First-principles data

According to DFT (PBEsol), Ir$_2$NiSi$_2$ (P$\bar{3}$m1, #164) has a formation energy from the elements of -0.59 eV atom⁻¹.
According to TASK, In2BrCl (P4/mmm) (1 + 1 superlattice) has a calculated bandgap of 2.31 eV.
At the PET-MAD-S 1.6 (machine-learned potential) level, Au$_5$Pt (P4/mmm, #123) shows a volume per atom of 17.4 Å^3/atom.
According to DFT (PBEsol), ordered Hf$_{0.5}$Ti$_{0.5}$Cr$_2$ (F$\bar{4}$3m, #216) (1/1 superlattice) has a formation energy from the elements of -0.10 eV atom⁻¹.